Relaxed structures from a DFT study of Ge on As's site at the Ga core of the 30° Shockley partial in GaAs (F-43m)

They can include metastable forms and reference structures, such as a clean host or a free molecule. Learned potentials proposed many of the starting structures, and made any amorphous part.

The defect in the dipole's cell (As287Ga288Ge, charge -1), relaxed in r2SCAN:
576
Lattice="21.4436 -19.6645 0.9696 20.3312 19.6645 -0.8532 0 0 16.0337" pbc="T T T"
As 12.494 9.409 -0.362
Ga 28.724 10.222 -0.286
As 17.197 6.134 -0.184
As 24.153 6.121 -0.152
Ga 19.519 6.942 -0.151
Ga 26.46 6.934 -0.205
As 19.49 9.393 -0.164
As 26.428 9.386 -0.209
Ga 14.83 10.221 -0.233
Ga 21.806 10.21 -0.158
As 14.858 12.677 -0.209
Ga 24.113 13.479 -0.15
As 21.915 2.85 -0.072
Ga 17.262 3.685 -0.119
Ga 24.221 3.668 -0.098
As 21.804 12.663 -0.123
Ga 17.193 13.491 -0.125
As 17.248 15.932 -0.057
As 24.135 15.933 -0.076
Ga 22.026 0.398 0.045
Ga 19.57 16.787 -0.016
As 12.97 -0.455 0.142
Ga 15.214 0.416 0.053
Ga 26.861 -2.859 0.235
Ga 12.987 -2.916 0.288
As 31.645 -3.583 0.391
Ga 10.729 -6.305 0.47
Ga 31.624 -6.063 0.49
As 10.757 -3.895 0.476
As 8.392 -7.008 0.596
Ga 6.097 -2.9 0.72
Ga 34.01 -2.797 0.847
As 6.14 -0.425 0.859
Ga 3.899 0.441 0.966
As 41.229 -0.417 1.114
Ga 38.915 0.396 1.115
As 4.217 2.885 1.204
As 34.144 -0.355 1.274
Ga 6.576 3.688 1.266
As 6.635 6.146 1.369
Ga 34.495 3.75 1.501
As 34.526 6.193 1.541
Ga 8.98 6.934 1.556
Ga 11.329 10.261 1.615
As 11.427 2.811 1.682
As 32.194 2.991 1.678
As 13.69 6.133 1.72
Ga 29.912 6.993 1.671
As 29.892 9.434 1.694
As 9.583 -0.621 1.764
Ga 13.742 3.678 1.797
Ga 27.684 3.675 1.849
As 27.625 6.132 1.79
Ga 16.019 6.949 1.805
As 16.003 9.403 1.784
As 22.963 9.388 1.842
Ga 18.331 10.21 1.842
Ga 25.272 10.201 1.804
As 25.263 12.653 1.834
As 18.434 2.858 1.91
As 25.384 2.854 1.91
Ga 20.747 3.67 1.919
As 20.682 6.122 1.861
Ga 22.995 6.936 1.852
As 18.345 12.661 1.878
Ga 20.66 13.49 1.895
As 23.219 -0.421 2.047
As 30.037 -0.409 1.957
Ga 25.521 0.401 2.008
As 20.71 15.944 1.975
Ga 23.024 16.775 1.96
As 16.277 -0.414 2.113
Ga 11.765 0.398 2.075
Ga 18.575 0.409 2.069
As 18.736 -16.796 2.217
Ga 21.034 -15.959 2.178
As 21.042 -3.685 2.19
Ga 16.408 -2.867 2.217
Ga 23.355 -2.871 2.191
As 21.107 -13.501 2.252
Ga 16.5 -12.671 2.312
Ga 23.423 -12.684 2.262
As 16.501 -10.218 2.337
As 23.448 -10.227 2.29
Ga 18.809 -9.405 2.292
Ga 25.772 -9.413 2.332
As 18.788 -6.952 2.274
As 25.766 -6.956 2.305
Ga 21.1 -6.138 2.257
As 14.116 -3.703 2.307
As 28.051 -3.678 2.283
Ga 30.375 -2.821 2.316
Ga 14.155 -6.157 2.353
Ga 28.092 -6.134 2.376
Ga 9.556 -3.009 2.408
Ga 32.169 0.645 2.38
As 30.45 -10.255 2.482
Ga 11.877 -9.442 2.467
As 11.861 -6.998 2.496
As 32.796 -6.929 2.532
Ga 7.233 -6.201 2.615
As 7.251 -3.756 2.669
Ga 7.494 0.416 2.746
Ga 35.141 -6.139 2.751
As 35.197 -3.683 2.835
Ga 37.56 -2.879 2.925
As 2.844 -0.426 2.982
Ga 0.557 0.414 3.034
As 37.803 -0.428 3.145
Ga 35.513 0.354 3.232
As 7.795 2.83 3.259
As 35.62 2.852 3.457
Ga 10.168 3.59 3.608
As 10.164 6.075 3.593
Ga 33.381 6.991 3.563
As 12.496 9.41 3.647
Ga 31.088 3.844 3.688
As 31.052 6.261 3.681
Ga 12.493 6.936 3.698
Ga 28.738 10.223 3.718
As 14.927 2.856 3.845
As 28.843 2.86 3.843
As 17.192 6.126 3.826
Ga 26.468 6.946 3.799
As 19.494 9.389 3.846
As 26.434 9.398 3.797
Ga 14.829 10.227 3.775
As 14.849 12.687 3.803
As 21.919 2.852 3.933
Ga 17.254 3.673 3.894
Ga 24.222 3.669 3.908
As 24.161 6.123 3.854
Ga 19.516 6.936 3.86
Ga 21.81 10.21 3.851
As 21.82 12.666 3.885
Ga 17.184 13.492 3.88
Ga 24.132 13.487 3.858
As 24.184 15.946 3.93
Ga 22.061 0.402 4.041
Ga 28.912 0.378 3.981
As 17.235 15.945 3.97
Ga 19.562 16.777 3.994
As 19.766 -0.417 4.063
As 26.624 -0.423 4.058
Ga 15.056 0.412 4.087
As 22.185 -16.785 4.174
Ga 17.583 -15.967 4.226
Ga 24.509 -15.954 4.186
As 17.576 -3.689 4.218
As 24.529 -3.692 4.219
Ga 19.878 -2.869 4.185
As 12.732 -0.434 4.198
As 17.637 -13.505 4.301
As 24.583 -13.498 4.269
Ga 19.947 -12.686 4.264
Ga 26.913 -12.684 4.332
As 19.963 -10.227 4.293
Ga 22.279 -9.411 4.29
As 15.326 -6.962 4.342
As 22.264 -6.956 4.271
Ga 17.63 -6.141 4.28
Ga 24.584 -6.145 4.294
Ga 12.939 -2.883 4.3
Ga 26.848 -2.867 4.252
As 13.049 -10.238 4.441
As 26.95 -10.222 4.35
Ga 15.349 -9.412 4.352
As 29.299 -6.931 4.407
As 31.662 -3.58 4.396
Ga 29.284 -9.403 4.458
Ga 10.671 -6.141 4.488
Ga 31.632 -6.061 4.497
As 10.637 -3.661 4.5
As 8.384 -6.993 4.603
Ga 6.17 -2.902 4.723
Ga 34.048 -2.84 4.847
As 6.425 -0.438 4.819
Ga 4.097 0.415 4.94
Ga 32.254 0.65 4.86
As 41.152 -0.423 5.128
Ga 38.855 0.407 5.2
As 4.25 2.873 5.203
As 34.38 -0.427 5.272
Ga 6.595 3.679 5.261
As 6.646 6.14 5.365
Ga 34.518 3.747 5.481
As 34.535 6.191 5.546
As 32.231 2.976 5.639
Ga 8.986 6.934 5.557
Ga 11.329 10.262 5.623
As 11.386 2.788 5.714
As 13.678 6.117 5.733
Ga 29.905 7.005 5.709
As 29.889 9.443 5.715
Ga 13.723 3.654 5.814
Ga 27.673 3.68 5.829
As 27.618 6.137 5.799
Ga 16.011 6.939 5.813
As 16 9.397 5.789
Ga 18.328 10.209 5.845
Ga 25.272 10.196 5.814
As 25.259 12.645 5.85
As 30.241 -0.352 5.95
As 18.439 2.857 5.916
As 25.376 2.854 5.92
Ga 20.752 3.668 5.927
As 20.685 6.119 5.869
Ga 22.997 6.933 5.858
As 22.963 9.385 5.851
As 18.345 12.663 5.878
Ga 20.665 13.488 5.896
Ga 18.594 0.409 6.041
Ga 25.48 0.4 6.047
As 20.718 15.943 5.974
Ga 23.033 16.781 5.952
As 16.302 -0.419 6.06
As 23.189 -0.424 6.075
As 18.715 -16.79 6.222
Ga 21.029 -15.962 6.187
As 21.038 -3.687 6.205
Ga 16.41 -2.871 6.21
Ga 23.349 -2.874 6.203
As 21.099 -13.503 6.262
Ga 16.504 -12.667 6.319
Ga 23.417 -12.679 6.271
As 16.502 -10.216 6.35
As 23.448 -10.222 6.298
Ga 18.81 -9.405 6.303
Ga 25.774 -9.407 6.342
As 18.785 -6.952 6.288
As 25.774 -6.948 6.313
Ga 14.16 -6.16 6.346
Ga 21.097 -6.14 6.269
As 14.118 -3.707 6.285
As 28.075 -3.659 6.287
Ga 30.404 -2.785 6.318
Ga 11.626 0.387 6.272
Ga 11.877 -9.443 6.443
As 11.864 -7.001 6.438
Ga 28.104 -6.12 6.383
As 30.451 -10.256 6.489
As 32.792 -6.929 6.544
Ga 7.229 -6.214 6.634
Ga 9.524 -3.007 6.626
As 7.227 -3.773 6.716
Ga 35.134 -6.142 6.775
As 35.177 -3.685 6.876
As 2.874 -0.417 6.913
Ga 7.356 0.436 6.947
Ga 37.532 -2.878 6.956
Ga 0.578 0.415 6.992
As 37.707 -0.42 7.201
As 9.52 -0.614 7.257
Ga 35.411 0.438 7.336
As 7.76 2.856 7.288
As 35.602 2.899 7.482
Ga 10.148 3.608 7.63
As 10.155 6.086 7.605
Ga 33.375 6.991 7.569
Ga 31.09 3.729 7.674
As 31.07 6.183 7.677
Ga 12.489 6.939 7.707
As 12.496 9.411 7.655
Ga 28.724 10.223 7.731
As 28.816 2.883 7.839
As 17.197 6.134 7.833
Ga 26.46 6.934 7.812
As 26.427 9.386 7.808
Ga 14.832 10.22 7.783
As 14.858 12.679 7.811
Ga 28.998 0.437 7.912
As 21.914 2.849 7.945
As 14.949 2.855 7.851
Ga 17.262 3.684 7.898
Ga 24.22 3.668 7.919
As 24.153 6.121 7.865
Ga 19.52 6.94 7.865
As 19.492 9.391 7.851
Ga 21.808 10.208 7.859
As 21.807 12.661 7.895
Ga 17.192 13.49 7.885
Ga 24.116 13.478 7.866
As 24.138 15.932 7.942
As 26.696 -0.411 8.032
As 17.252 15.942 7.971
Ga 19.582 16.779 7.999
As 19.722 -0.416 8.082
Ga 15.215 0.416 8.07
Ga 22.025 0.398 8.062
As 22.192 -16.787 8.173
Ga 17.583 -15.964 8.249
Ga 24.518 -15.958 8.182
As 17.559 -3.684 8.228
As 24.539 -3.685 8.225
Ga 19.864 -2.867 8.195
As 12.971 -0.454 8.159
As 17.637 -13.503 8.312
As 24.585 -13.501 8.269
Ga 19.947 -12.685 8.276
Ga 26.918 -12.695 8.333
As 19.967 -10.227 8.302
Ga 22.282 -9.41 8.3
As 22.269 -6.954 8.279
Ga 17.617 -6.139 8.29
Ga 24.59 -6.14 8.301
Ga 12.987 -2.916 8.305
Ga 26.86 -2.859 8.252
As 13.028 -10.221 8.448
As 26.95 -10.23 8.357
Ga 15.336 -9.41 8.361
As 15.31 -6.957 8.353
As 29.294 -6.935 8.416
As 31.645 -3.585 8.41
Ga 29.283 -9.408 8.466
Ga 10.73 -6.304 8.488
Ga 31.625 -6.065 8.51
As 10.758 -3.895 8.495
As 8.392 -7.007 8.614
Ga 6.1 -2.9 8.737
Ga 34.005 -2.805 8.879
As 6.144 -0.426 8.874
Ga 3.905 0.441 8.982
As 41.224 -0.422 9.117
Ga 38.926 0.404 9.177
As 4.22 2.885 9.221
As 34.163 -0.365 9.299
Ga 6.579 3.688 9.283
As 6.636 6.146 9.385
Ga 34.497 3.739 9.529
As 34.527 6.186 9.554
Ga 8.98 6.933 9.573
Ga 11.329 10.259 9.633
As 11.427 2.811 9.7
As 32.192 2.997 9.689
As 13.69 6.133 9.737
Ga 29.911 6.994 9.69
As 29.892 9.435 9.712
As 9.585 -0.621 9.783
Ga 13.743 3.678 9.814
As 27.624 6.133 9.807
Ga 16.019 6.949 9.821
As 16.002 9.403 9.801
Ga 25.272 10.201 9.821
As 18.433 2.858 9.927
As 25.383 2.854 9.927
Ga 20.747 3.671 9.937
Ga 27.683 3.675 9.866
As 20.682 6.122 9.879
Ga 22.995 6.936 9.87
As 22.962 9.389 9.86
Ga 18.33 10.212 9.852
As 18.343 12.662 9.888
As 25.263 12.653 9.853
Ga 20.659 13.491 9.909
As 30.039 -0.412 9.967
Ga 25.519 0.401 10.026
As 20.707 15.945 9.998
Ga 23.021 16.775 9.975
As 16.277 -0.414 10.131
As 23.217 -0.421 10.064
Ga 11.767 0.398 10.093
Ga 18.576 0.41 10.086
As 18.729 -16.793 10.229
Ga 21.039 -15.964 10.195
As 21.042 -3.685 10.207
Ga 16.408 -2.866 10.234
Ga 23.355 -2.872 10.208
As 21.104 -13.505 10.27
Ga 16.498 -12.67 10.33
Ga 23.422 -12.687 10.279
As 23.447 -10.229 10.306
Ga 18.809 -9.406 10.308
Ga 25.771 -9.415 10.349
As 18.787 -6.952 10.291
As 25.765 -6.958 10.322
Ga 21.099 -6.138 10.274
As 14.116 -3.702 10.325
As 28.05 -3.68 10.299
Ga 30.374 -2.825 10.337
As 16.5 -10.218 10.352
Ga 14.155 -6.157 10.37
Ga 28.091 -6.135 10.393
Ga 9.556 -3.009 10.426
Ga 32.168 0.655 10.387
As 30.449 -10.256 10.499
Ga 11.877 -9.441 10.484
As 11.861 -6.997 10.513
As 32.795 -6.932 10.551
Ga 7.233 -6.2 10.633
As 7.251 -3.756 10.687
Ga 35.139 -6.143 10.775
Ga 7.494 0.414 10.764
As 35.194 -3.689 10.861
Ga 37.556 -2.884 10.962
As 2.838 -0.425 10.989
Ga 0.55 0.414 11.059
As 37.803 -0.435 11.161
Ga 35.512 0.345 11.275
As 7.794 2.829 11.276
As 35.62 2.846 11.483
Ga 10.167 3.589 11.625
As 10.162 6.073 11.61
Ga 33.382 6.988 11.579
Ga 31.089 3.843 11.707
As 31.052 6.26 11.697
Ga 12.491 6.935 11.715
As 12.494 9.407 11.665
Ga 28.738 10.223 11.736
As 17.191 6.127 11.843
Ga 26.468 6.946 11.817
As 26.433 9.398 11.815
Ga 14.827 10.225 11.792
As 14.848 12.683 11.823
As 14.927 2.856 11.862
As 28.844 2.859 11.858
Ga 17.254 3.674 11.911
Ga 24.222 3.669 11.925
As 24.161 6.124 11.871
Ga 19.514 6.94 11.875
As 19.491 9.393 11.861
Ga 21.808 10.213 11.868
As 21.815 12.669 11.902
Ga 17.183 13.491 11.892
Ga 24.128 13.489 11.874
As 24.179 15.947 11.948
Ga 28.915 0.377 11.994
As 21.919 2.853 11.95
As 17.227 15.93 11.998
Ga 19.545 16.786 12.012
As 19.766 -0.417 12.08
As 26.627 -0.423 12.072
Ga 15.057 0.413 12.104
Ga 22.061 0.402 12.059
As 22.184 -16.784 12.193
Ga 24.508 -15.955 12.201
As 17.576 -3.689 12.234
As 24.529 -3.692 12.236
Ga 19.878 -2.869 12.202
As 12.733 -0.433 12.216
Ga 17.582 -15.967 12.257
As 17.636 -13.504 12.316
As 24.582 -13.498 12.286
Ga 19.946 -12.686 12.283
Ga 26.912 -12.685 12.348
As 19.963 -10.227 12.31
Ga 22.279 -9.411 12.307
As 22.264 -6.956 12.287
Ga 17.63 -6.141 12.297
Ga 24.584 -6.145 12.311
Ga 12.939 -2.883 12.317
Ga 26.849 -2.867 12.269
As 26.948 -10.224 12.367
Ga 15.349 -9.412 12.37
As 15.327 -6.963 12.358
As 29.296 -6.934 12.423
As 31.66 -3.585 12.412
As 13.049 -10.24 12.455
Ga 29.282 -9.406 12.475
Ga 10.67 -6.142 12.505
Ga 31.627 -6.065 12.515
As 10.637 -3.661 12.518
As 8.384 -6.993 12.621
Ga 6.165 -2.902 12.739
As 6.416 -0.438 12.834
Ga 34.044 -2.839 12.877
Ga 32.258 0.642 12.867
Ga 4.086 0.414 12.956
As 41.141 -0.414 13.134
As 4.245 2.872 13.22
As 34.368 -0.432 13.306
Ga 38.831 0.402 13.262
Ga 6.59 3.676 13.277
As 6.644 6.138 13.382
Ga 34.517 3.749 13.508
As 34.534 6.193 13.561
Ga 8.982 6.93 13.574
Ga 11.324 10.257 13.64
As 11.384 2.788 13.731
As 32.231 2.969 13.653
Ga 29.907 7.002 13.728
As 29.89 9.44 13.731
Ga 13.722 3.654 13.832
Ga 27.675 3.679 13.845
As 13.677 6.116 13.75
As 27.619 6.136 13.815
Ga 16.01 6.94 13.83
As 15.998 9.397 13.807
Ga 25.27 10.197 13.831
As 18.439 2.858 13.933
As 25.377 2.854 13.936
Ga 20.751 3.671 13.943
As 20.684 6.122 13.885
Ga 22.996 6.935 13.875
As 22.961 9.387 13.867
Ga 18.327 10.212 13.862
As 25.256 12.647 13.866
As 18.341 12.663 13.896
Ga 20.657 13.495 13.914
As 30.242 -0.353 13.962
As 20.709 15.949 13.991
Ga 23.023 16.783 13.969
As 16.302 -0.419 14.077
As 23.192 -0.423 14.091
Ga 18.594 0.409 14.058
Ga 25.483 0.4 14.063
As 18.725 -16.785 14.235
Ga 21.026 -15.951 14.206
As 21.038 -3.686 14.221
Ga 16.41 -2.871 14.227
Ga 23.35 -2.873 14.22
As 21.103 -13.495 14.28
Ga 16.505 -12.669 14.34
Ga 23.419 -12.674 14.289
As 23.45 -10.218 14.315
Ga 18.81 -9.405 14.32
As 18.786 -6.951 14.305
As 25.774 -6.947 14.33
Ga 21.097 -6.139 14.286
As 14.118 -3.708 14.302
As 28.075 -3.659 14.304
Ga 30.404 -2.786 14.333
Ga 11.624 0.387 14.289
As 16.502 -10.217 14.366
Ga 25.775 -9.405 14.359
Ga 14.16 -6.161 14.363
Ga 28.104 -6.12 14.399
As 30.447 -10.26 14.505
Ga 11.878 -9.445 14.459
As 11.864 -7.003 14.454
As 32.785 -6.938 14.56
Ga 9.521 -3.007 14.642
Ga 7.226 -6.213 14.651
As 7.224 -3.773 14.732
Ga 35.124 -6.143 14.792
As 35.183 -3.699 14.889
As 2.867 -0.415 14.93
Ga 37.526 -2.821 14.971
Ga 0.565 0.409 15.008
Ga 7.349 0.436 14.964
Ge 37.702 -0.419 15.224
As 9.516 -0.613 15.272
As 7.756 2.855 15.304
Ga 35.462 0.426 15.369
As 35.594 2.903 15.502
Ga 10.145 3.607 15.647
As 10.153 6.085 15.621
Ga 33.375 6.991 15.586
Ga 31.094 3.721 15.692
As 31.073 6.177 15.695
Ga 12.487 6.938 15.724
Ga 29.002 0.437 15.928
As 14.948 2.855 15.868
As 28.817 2.883 15.856
As 26.699 -0.411 16.049
As 19.723 -0.415 16.098
As 22.187 -16.787 16.19
Ga 24.51 -15.958 16.2
As 17.56 -3.684 16.245
As 24.54 -3.684 16.242
Ga 19.865 -2.867 16.211
Ga 17.581 -15.973 16.268
As 17.638 -13.506 16.33
As 24.585 -13.501 16.286
Ga 19.945 -12.683 16.294
As 19.968 -10.225 16.319
Ga 22.282 -9.408 16.317
As 22.27 -6.953 16.296
Ga 17.618 -6.139 16.307
Ga 24.591 -6.139 16.318
Ga 26.917 -12.695 16.35
As 26.95 -10.23 16.374
Ga 15.337 -9.412 16.379
As 15.311 -6.958 16.37
As 29.293 -6.935 16.433
As 13.028 -10.221 16.464
Ga 29.282 -9.408 16.482
